First-principles data

Task: estimate the r2SCAN result for orthorhombic Rb3Na2I5 [No. 71] (remark: doubtful).
Answer: hole mass (harmonic mean over directions) 1.174 m_e

Task: estimate the r²SCAN+D3(BJ) result for monoclinic AsPS3 [No. 7].
Answer: hole mass (harmonic mean over directions) 1.609 m_e, highest zone-centre vibration of the computed cell 476.5 cm⁻¹ and energy of mixing from As2S3 and P2S3 in the P21/c structure -2.680 meV/atom

Q: What does rev-vdW-DF2 give for trigonal PbHgS2 [No. 156]?
A: The hole mass (harmonic mean over directions) is 0.802 m_e.

Q: What does LDA give for monoclinic ScBr2I [No. 12]?
A: The hole mass (harmonic mean over directions) is 0.654 m_e.

Task: estimate the HSE06+D3(BJ) result for trigonal IrTeCl [No. 156] (remark: doubtful).
Answer: hole mass (harmonic mean over directions) 0.761 m_e

Q: What does vdW-DF-C09 give for tetragonal Zn3Se2Te [No. 119]?
A: The hole mass (harmonic mean over directions) is 0.205 m_e.

Task: estimate the r²SCAN+D4 result for rhombohedral MgCd3Zn3Se7 [No. 160].
Answer: hole mass (harmonic mean over directions) 0.345 m_e

Task: estimate the TASK result for orthorhombic InAl4As3P2 [No. 44].
Answer: hole mass (harmonic mean over directions) 0.359 m_e

Task: estimate the r2SCAN result for Sr5MgO6 [C2/m] (remark: doubtful).
Answer: hole mass (harmonic mean over directions) 0.925 m_e

Q: What does LDA give for BaLuF5 [P4/mmm]?
A: The hole mass (harmonic mean over directions) is 2.536 m_e.

Q: What does r2SCAN give for CuCNSe [P63mc]?
A: The hole mass (harmonic mean over directions) is 0.581 m_e.

Q: What does r2SCAN give for monoclinic K2ThSnSe2S2 [No. 10] (remark: doubtful)?
A: The hole mass (harmonic mean over directions) is 0.528 m_e.

Task: estimate the PBEsol+D3(BJ) result for trigonal AlSnSe3 [No. 162] (remark: doubtful: the gap is so narrow that the bands may be inverted).
Answer: hole mass (harmonic mean over directions) 0.485 m_e

Q: What does PBEsol give for monoclinic ZnHfSiO5 [No. 15] (remark: doubtful)?
A: The hole mass (harmonic mean over directions) is 3.163 m_e.

Q: What does N12 give for rhombohedral Mg4OTe3 [No. 160]?
A: The hole mass (harmonic mean over directions) is 0.382 m_e.

Task: estimate the r2SCAN result for orthorhombic CdHg2S3 [No. 36].
Answer: hole mass (harmonic mean over directions) 0.166 m_e

Task: estimate the r2SCAN result for rhombohedral Mg3ZnSe2Te2 [No. 160].
Answer: hole mass (harmonic mean over directions) 0.401 m_e

Task: estimate the PBEsol result for B5As2P3 [R3m].
Answer: hole mass (harmonic mean over directions) 0.275 m_e, shear modulus (Hill average) 147.5 GPa, Young's modulus (Hill average) 337.1 GPa, elastic constant C11 367.2 GPa and elastic constant C12 60.75 GPa

Task: estimate the PBEsol result for monoclinic Li3AlGa2O6 [No. 12].
Answer: hole mass (harmonic mean over directions) 1.607 m_e, shear modulus (Hill average) 87.78 GPa, Young's modulus (Hill average) 217.1 GPa, Poisson's ratio (Hill average) 0.237 and longitudinal speed of sound in a polycrystal 7.464 km/s

Q: What does r²SCAN+D3(BJ) give for orthorhombic In2S2BrI [No. 25] (remark: doubtful)?
A: The hole mass (harmonic mean over directions) is 0.609 m_e.

Q: What does r2SCAN give for Tl2PtBr5F [I4mm] (remark: doubtful)?
A: The hole mass (harmonic mean over directions) is 1.180 m_e.

Task: estimate the AM05+U result for monoclinic Na2ZnSnSe3S [No. 8] (remark: doubtful).
Answer: hole mass (harmonic mean over directions) 1.065 m_e

Task: estimate the HLE17 result for rhombohedral In5Al3P8 [No. 160].
Answer: hole mass (harmonic mean over directions) 0.336 m_e

Q: What does r2SCAN give for trigonal KMgTeI [No. 156]?
A: The hole mass (harmonic mean over directions) is 0.537 m_e.

Task: estimate the TPSS result for trigonal Si7C5 [No. 157].
Answer: hole mass (harmonic mean over directions) 0.578 m_e and energy of mixing from Si and C in the P63/mmc structure -123.3 meV/atom

Task: estimate the AK13 result for orthorhombic MgSnAsP [No. 24].
Answer: hole mass (harmonic mean over directions) 0.438 m_e

Q: What does SCAN+rVV10 give for trigonal ZrTi2Pt3Si3 [No. 156]?
A: The hole mass (harmonic mean over directions) is 0.660 m_e.

Task: estimate the PBEsol result for Ga4AlAs5 [Imm2].
Answer: hole mass (harmonic mean over directions) 0.104 m_e, shear modulus (Hill average) 42.38 GPa, Young's modulus (Hill average) 105.8 GPa, Poisson's ratio (Hill average) 0.248 and Vickers hardness (empirical estimate) 6.400 GPa

Task: estimate the MS-PBEl result for monoclinic CaPb2TeO6 [No. 12].
Answer: hole mass (harmonic mean over directions) 1.649 m_e

Task: estimate the PBEsol result for tetragonal Ga2AlP2As [No. 119].
Answer: hole mass (harmonic mean over directions) 0.216 m_e, shear modulus (Hill average) 47.14 GPa, Young's modulus (Hill average) 118.3 GPa, elastic constant C11 153.0 GPa and elastic constant C12 30.81 GPa

Q: What does r2SCAN give for Cs4SSe [R-3m] (remark: doubtful)?
A: The hole mass (harmonic mean over directions) is 2.272 m_e.

Task: estimate the r2SCAN result for monoclinic BaHOAt [No. 12].
Answer: hole mass (harmonic mean over directions) 1.239 m_e and highest zone-centre vibration of the computed cell 3762 cm⁻¹